{"formula": "MgO", "sg": "Fm-3m, No. 225", "case": "Na–vacancy defect pair (Na(Mg)–V(O)), charge 0, spin 1/2, about C4v symmetry, nucleus: Mg with 5 O at 2.03 to 2.09 Å, with the most spin", "xc": "DD-PBE0 on HSE06 geometries", "remark": "the isotropic part lacks core polarization", "isotropic ²⁵Mg hyperfine coupling a [MHz]": -15.9, "axial ²⁵Mg hyperfine coupling b (A∥ = a + 2b) [MHz]": -1.77}
{"formula": "θ-Al2O3", "sg": "C2/m", "case": "Mg on Al's site next to N on O's site, charge +1, spin 1/2, on the O site with 3 Al at a mean 1.83 Å and the Al site with 6 O at a mean 1.93 Å, about C1 symmetry, nucleus: Mg with 5 O at 1.94 to 2.08 Å, part of the defect, 2.75 Å from the atom with the most spin", "xc": "PBEsol on HSE06 geometries", "remark": "the isotropic part lacks core polarization", "isotropic ²⁵Mg hyperfine coupling a [MHz]": -0.18, "axial ²⁵Mg hyperfine coupling b (A∥ = a + 2b) [MHz]": -0.32}
{"formula": "baddeleyite-type HfO2", "case": "Mg–Nb defect pair (Mg(Hf)–Nb(Hf)), charge 0, spin 1/2, about C1 symmetry, nucleus: Mg with 6 O at 2.10 to 2.23 Å, part of the defect, 2.17 Å from the atom with the most spin", "xc": "DD-PBE0 on HSE06 geometries", "remark": "this charge is never the stable one; the isotropic part lacks core polarization", "isotropic ²⁵Mg hyperfine coupling a [MHz]": 2.11, "axial ²⁵Mg hyperfine coupling b (A∥ = a + 2b) [MHz]": -0.26}
{"formula": "beta-Si3N4", "sg": "P63/m", "case": "B on Si's site next to Mg on Si's site, charge 0, spin 1/2, about C1 symmetry, nucleus: Mg with 4 N at 1.90 to 2.06 Å, part of the defect, 2.06 Å from the atom with the most spin", "xc": "DFT-HSE06", "remark": "the isotropic part lacks core polarization", "isotropic ²⁵Mg hyperfine coupling a [MHz]": 2.15, "axial ²⁵Mg hyperfine coupling b (A∥ = a + 2b) [MHz]": -0.60}
{"formula": "4H-SiC", "sg": "P6_3mc, No. 186", "case": "Mg–P defect pair (Mg(Si)–P(Si)), 4H polytype, charge 0, spin 1/2, on the quasi-cubic site of Si and the quasi-cubic site of Si, about C1 symmetry, nucleus: Mg with 4 C at 2.06 to 2.19 Å, part of the defect, 2.19 Å from the atom with the most spin", "xc": "DD-PBE0 on HSE06 geometries", "remark": "the isotropic part lacks core polarization", "isotropic ²⁵Mg hyperfine coupling a [MHz]": 5.41, "axial ²⁵Mg hyperfine coupling b (A∥ = a + 2b) [MHz]": -3.02}
{"formula": "C", "sg": "Fd-3m", "case": "Mg on C's site next to O on C's site, charge +1, spin 3/2, about Cs symmetry, nucleus: Mg with 1 O at 1.72 Å and 10 C at 1.87 to 2.58 Å, part of the defect, 2.35 Å from the atom with the most spin", "xc": "DFT-HSE06", "remark": "the ground state is unsure; the isotropic part lacks core polarization", "isotropic ²⁵Mg hyperfine coupling a [MHz]": 7.13, "axial ²⁵Mg hyperfine coupling b (A∥ = a + 2b) [MHz]": 1.61}
{"formula": "HfZrO4", "sg": "Pc", "case": "C on O's site next to Mg on Hf's site, polar orthorhombic phase, Hf and Zr in alternate (001) planes, charge +1, spin 1/2, on the O site with 2 Hf and 1 Zr at a mean 2.11 Å, about C1 symmetry, nucleus: Mg with 6 O at 1.95 to 2.31 Å and 1 C at 2.23 Å, part of the defect, 2.23 Å from the atom with the most spin", "xc": "PBEsol on HSE06 geometries", "remark": "this charge is never the stable one; the isotropic part lacks core polarization", "isotropic ²⁵Mg hyperfine coupling a [MHz]": 0.32, "axial ²⁵Mg hyperfine coupling b (A∥ = a + 2b) [MHz]": -0.51}
{"formula": "wurtzite GaN", "sg": "P6_3mc, No. 186", "case": "Mg–P defect pair (Mg(Ga)–P(N)), charge 0, spin 1/2, about C3v symmetry, nucleus: Mg with 3 N at 1.99 Å and 1 P at 2.49 Å, part of the defect, 2.49 Å from the atom with the most spin", "xc": "DD-PBE0 on HSE06 geometries", "remark": "the isotropic part lacks core polarization", "isotropic ²⁵Mg hyperfine coupling a [MHz]": 6.10, "axial ²⁵Mg hyperfine coupling b (A∥ = a + 2b) [MHz]": -1.66}
{"formula": "beta-Ga2O3", "sg": "C2/m, No. 12", "case": "Ge–Mg defect pair (Ge(Ga)–Mg(Ga)), charge +1, spin 1/2, on the Ga site with 4 O at a mean 1.84 Å and the Ga site with 6 O at a mean 2.00 Å, about C1 symmetry, nucleus: Mg with 6 O at 1.99 to 2.11 Å, part of the defect, 2.1 Å from the atom with the most spin", "xc": "DD-PBE0 on HSE06 geometries", "remark": "the isotropic part lacks core polarization", "isotropic ²⁵Mg hyperfine coupling a [MHz]": 1.46, "axial ²⁵Mg hyperfine coupling b (A∥ = a + 2b) [MHz]": -0.21}